Calculated properties

When BiInAu3 (P2/m) is calculated with DFT (PBEsol), the cell volume per atom is 22.3 Å³/atom.

When InScSe3 (P3m1) is calculated with PBE+D3(BJ), the me* is 0.66 m0.

In experiments on unstrained InSb (cubic -43m, F-43m), the density is 5770 kg/m³. When zincblende indium monoantimonide (-2% axial strain in the [110] direction) is calculated with DFT (PBE), the theoretical density is 5.429 g/cm³, the mean NN distance is 2.859 Å, the shortest center-to-vertex distance in the Sb coordination polyhedron is 2.859 Å, the largest Sb–ligand distance in the first coordination shell is 2.871 Å and the average transverse strain is 0.537 %.

We ran DFT (PBEsol) on TiMnCu2Te4 (I-42m) (4 GPa) and found that its a-axis length is 5.870 Å, its lattice constant c is 11.78 Å, its theoretical density is 6.055 g/cm³, its mean NN distance is 2.522 Å and its average nearest-neighbor distance at the 4-coordinate Ti site is 2.590 Å.

We ran DFT (PBEsol) on MoZrLi2O4 (P-6m2) and found that its cell volume per atom is 9.8 Å³/atom.

When an atomically thin sheet of ReMoTe4 is calculated with DFT (PBE), the density of electronic states g(E) within roughly 0.2 eV on either side of the Fermi level is 0.371 states/eV per atom.

We ran rev-vdW-DF2 on Ge2BiInTe5 (R3m) and found that its theoretical density is 6.655 g/cm³, its mean NN distance is 2.952 Å, its a-axis length is 4.258 Å, its lattice constant c is 52.77 Å and its average nearest-neighbor distance at the 6-coordinate In site is 3.044 Å.

We ran HSE06@PBE on an atomically thin sheet of Tl4O3 (both in-plane lattice constants changed by -1%) and found that its calculated band-gap energy is 1.48 eV.

When In3AlNSb3 (R3m) ((0001)-plane biaxial strain: +2.4%) is calculated with PET-MAD-S 1.6 (machine-learned potential), the cell volume per atom is 28.2 Å³/atom.

When NbPtS4 (P2/m) is calculated with GFN1-xTB (tight binding) (remark: doubtful: it relaxed to a cell whose proportions differ from the given one's by over 8%), the density of electronic states g(E) within roughly 0.2 eV on either side of the Fermi level is 0.898 states/eV per atom.

We ran EAM (force field) on AuPt (P-6m2) (-0.5% axial strain in the [0001] direction) and found that its cell volume per atom is 16.1 Å³/atom.

We ran DFT (PBE) on AlCoMnNb (F-43m) ((001)-plane biaxial strain: -1.5%) (remark: doubtful: it includes the strain energy of another functional's geometry) and found that its strain energy is 16.52 meV per atom.

When Mg5Zn3S7Se (P3m1) is calculated with DFT (PBE), the mh* (harmonic average over directions) is 0.707 m0.

We ran r2SCAN meta-GGA on antiperovskite RhFe3N and found that its density of electronic states g(E) within roughly 0.2 eV on either side of the Fermi level is 0.649 states/eV per atom, its spin polarization near EF is -76.90 % and its max. atomic spin moment ms is 2.915 μB.

We ran DFT-LDA on NaICl2 (R-3m) and found that its formation energy from the elements is -1.10 eV/atom.

We ran r2SCAN meta-GGA on Ba2TiSnO6 (Pmm2) (+0.8% uniaxial strain along [001]) and found that its cell volume per atom is 13.6 Å³/atom.